Compound, System, Functional, Average nearest-neighbor distance ⟨dNN⟩ [angstrom], Geometric thickness (center to center of the outermost atoms) [angstrom], Shortest Ti–neighbor distance in the first coordination shell [angstrom], Maximum first-shell bond length around titanium [angstrom]
CdNiTiTe4, "sheet, +1.5% biaxial strain in its plane", DFT (PBE), 2.760, 10.55, 2.765, 2.901